According to r²SCAN+U with independent particles and r²SCAN+U's gap, where absorption reaches 1 per μm, trigonal VCa₂O₃ (P3̄m1) (gap: own, wavelength: 413, thickness: 200) (remark: 0.41 eV above the gap) has a photon energy at which the absorption coefficient reaches 1 μm⁻¹ of 2.73 eV.
According to DFT-r2SCAN, orthorhombic AuTa₂(115) surface (Fmmm) has a surface energy of 2.29 J/m².
According to linear response in r²SCAN, cubic Au₇Ag (Fm3̄m) has a total EPC strength of 0.21.
At the rev-vdW-DF2 level, hexagonal Hg₂La (P6/mmm) shows a heat of formation of -0.54 eV atom⁻¹.
At the Boltzmann equation in r²SCAN+rVV10, with Ag's mass set to 63.5 level, tetragonal SnInAgSe₄ (I4̄) (temperature: 300, grain: 20, mass of: Ag, mass: 63.5) shows an orientation-averaged phonon thermal conductivity at 300 K from the Boltzmann transport equation using r²SCAN and a modified mass for one element of 2.01 W m⁻¹ K⁻¹, a lattice thermal conductivity along the most conductive direction at 300 K (BTE, r2SCAN, atomic mass of one element changed) of 2.52 W m⁻¹ K⁻¹, a r2SCAN BTE phonon thermal conductivity κph in the direction of poorest heat conduction at 300 K, with one element assigned a different mass of 1.75 W m⁻¹ K⁻¹, a ratio of maximum to minimum directional lattice thermal conductivity at 300 K from the Boltzmann transport equation with r2SCAN and an altered atomic mass for one element of 1.43, a r2SCAN BTE isotope-pure κph at T = 300 K, averaged over directions, with one element assigned a different mass of 2.02 W m⁻¹ K⁻¹ and an average phonon linewidth-to-frequency ratio at 300 K from the r2SCAN Boltzmann transport equation with the mass of one element modified of 1.87 %.
At the r²SCAN, from the optical spectrum level, tetragonal NbZrC₂ (I4₁/amd) shows a free-carrier plasma energy of 5.39 eV.
According to Boltzmann equation in r²SCAN+U, orthorhombic CuBaO₂ (Cmcm) has a wave-like tunneling fraction of the lattice thermal conductivity at 300 K from the Boltzmann transport equation with r2SCAN+U of 3.37 % and a mean phonon Γ/ω (r2SCAN+U, 300 K) of 2.5 %.
At the DFT-HSE06 level, HfTe4 (P4/mcc) shows a crystal density of 7.20 g/cc and an energy relative to the most stable decomposition products of 30 meV atom⁻¹.
At the AMSET without the carriers' screening of phonons (r²SCAN's bands fitted to HSE06's, with spin-orbit coupling) level, rhombohedral SnZrO₃ (R3m) (temperature: 900, bands: hse06, carriers: holes, doping: 19) shows a ratio of POP to total scattering rate for holes in the pristine crystal at T = 900 K of 79 %, an intrinsic hole–polar-phonon scattering rate at 900 K of 681.9 per ps and a thermoelectric power from AMSET for 10¹⁹ holes/cm³ at 900 K of 576 μV K⁻¹.
At the DFT-r2SCAN level, rhombohedral Y₃N₂ (R3̄m) shows an elastic shear modulus of 49 GPa and a Young's modulus of elasticity of 126 GPa.
At the DFT-r2SCAN level, tetragonal Zn₃Co (I4/mmm) shows a V/N of 12.7 A^3/atom.
According to DFT-r2SCAN, orthorhombic Al₁₀Os₂Ca(021) surface (Cmcm) has a surface energy of 1.52 J/m².
According to DFT-r2SCAN, hexagonal NbThSi₃(202̄1) surface (P6₃/mmc) has a surface energy of 1.65 J/m².
At the r²SCAN+DMFT at 600 K with a fixed double counting level, Ru8Os (I4/mmm) (remark: with mostly assumed scattering) shows a DMFT power factor in the paramagnetic state at 600 K of 0.0 μW/(cm K²) and a paramagnetic DMFT electronic thermal conductivity at 600 K of 193.1 W m⁻¹ K⁻¹.
At the DFT-r2SCAN level, cubic Al₆Cd₄O₁₂Te(211) surface (I4̄3m) (remark: may be polar) shows a surface energy of 1.56 J/m².
At the r²SCANh level, BaMg3TiN4 (Cm) shows a V/N of 13.8 A^3/atom.